DFT results

PBEsol+SOC run on ZnTe (No. 181), Cr_Zn defect, 1 in 12 finished: net spin magnetization integrated over the cell = 4.014 μB, max. atomic spin moment ms = 3.666 μB, magnitude of the largest atomic orbital magnetic moment = 0.012 μB